Compound  Space group  Theory  Remark  Result
RuCo2Ni  P4/mmm  PBEsol  -  C13 186.9 GPa; C33 336.6 GPa; C44 163.3 GPa; max. atomic spin moment ms 1.244 μ_B; polycrystalline Poisson's ratio ν (Hill average) 0.275
Bi6O8S  R-3  r2SCAN  -  C13 3.08 GPa; C33 47.84 GPa; C44 15.51 GPa; polycrystalline Poisson's ratio ν (Hill average) 0.063
Pt2CuIn  I4/mmm  PBEsol  -  C13 172.3 GPa; C33 252.7 GPa; C44 74.73 GPa; polycrystalline Poisson's ratio ν (Hill average) 0.357; longitudinal wave velocity of the polycrystalline aggregate 4.255 km/s; speed of sound (shear waves, polycrystal) 2.003 km/s
NaPdO6I  P312  PBEsol  -  C13 21.73 GPa; C33 44.58 GPa; C44 16.49 GPa; polycrystalline Poisson's ratio ν (Hill average) 0.275
MgY2Sc  P4/mmm  PBEsol  -  C13 40.75 GPa; C33 48.05 GPa; C44 34.71 GPa; polycrystalline Poisson's ratio ν (Hill average) 0.312; longitudinal wave velocity of the polycrystalline aggregate 4.273 km/s; speed of sound (shear waves, polycrystal) 2.233 km/s
PdNi6  R-3m  r2SCAN  -  C13 123.9 GPa; C33 371.0 GPa; C44 83.01 GPa; max. atomic spin moment ms 0.849 μ_B; polycrystalline Poisson's ratio ν (Hill average) 0.303; longitudinal wave velocity of the polycrystalline aggregate 5.902 km/s
YTlSeTe  P-6m2  PBEsol  -  C13 27.67 GPa; C33 72.13 GPa; C44 25.38 GPa; polycrystalline Poisson's ratio ν (Hill average) 0.267; longitudinal wave velocity of the polycrystalline aggregate 3.183 km/s; speed of sound (shear waves, polycrystal) 1.796 km/s
Mn5Fe2Ni3  P4/mmm  r2SCAN  doubtful: it relaxed to a cell whose proportions differ from the given one's by over 8%  C13 119.3 GPa; C33 147.4 GPa; C44 140.8 GPa; max. atomic spin moment ms 3.754 μ_B; polycrystalline Poisson's ratio ν (Hill average) 0.261
FePt8  I4/mmm  PBEsol  -  C13 232.1 GPa; C33 365.2 GPa; C44 121.9 GPa; max. atomic spin moment ms 3.285 μ_B; polycrystalline Poisson's ratio ν (Hill average) 0.344; longitudinal wave velocity of the polycrystalline aggregate 4.472 km/s
Fe8Ga  I4/mmm  PBEsol  -  C13 148.5 GPa; C33 287.9 GPa; C44 142.2 GPa; max. atomic spin moment ms 2.176 μ_B; polycrystalline Poisson's ratio ν (Hill average) 0.279; longitudinal wave velocity of the polycrystalline aggregate 6.065 km/s
MnFe3CoNi  P4mm  PBEsol  doubtful  C13 147.2 GPa; C33 320.4 GPa; C44 162.9 GPa; max. atomic spin moment ms 2.381 μ_B; polycrystalline Poisson's ratio ν (Hill average) 0.251; longitudinal wave velocity of the polycrystalline aggregate 6.356 km/s
WRhPtNi  I-4m2  PBEsol  -  C13 237.7 GPa; C33 464.3 GPa; C44 170.6 GPa; polycrystalline Poisson's ratio ν (Hill average) 0.301; longitudinal wave velocity of the polycrystalline aggregate 5.466 km/s; speed of sound (shear waves, polycrystal) 2.918 km/s
Rb2CaCl2I2  I4/mmm  PBEsol  -  C13 5.65 GPa; C33 27.15 GPa; C44 3.72 GPa; polycrystalline Poisson's ratio ν (Hill average) 0.293; longitudinal wave velocity of the polycrystalline aggregate 2.817 km/s; speed of sound (shear waves, polycrystal) 1.523 km/s
Cs2PtF4Cl2  I4/mmm  PBEsol  -  C13 6.20 GPa; C33 15.36 GPa; C44 4.42 GPa; polycrystalline Poisson's ratio ν (Hill average) 0.279; longitudinal wave velocity of the polycrystalline aggregate 2.150 km/s; speed of sound (shear waves, polycrystal) 1.190 km/s
Zr2NbAg  P4/mmm  PBEsol  -  C13 99.84 GPa; C33 130.4 GPa; C44 60.04 GPa; polycrystalline Poisson's ratio ν (Hill average) 0.371; longitudinal wave velocity of the polycrystalline aggregate 4.496 km/s; speed of sound (shear waves, polycrystal) 2.037 km/s
AlNbO4  I4_1md  PBEsol  -  C13 152.3 GPa; C33 451.8 GPa; C44 109.5 GPa; polycrystalline Poisson's ratio ν (Hill average) 0.287; longitudinal wave velocity of the polycrystalline aggregate 8.600 km/s; speed of sound (shear waves, polycrystal) 4.702 km/s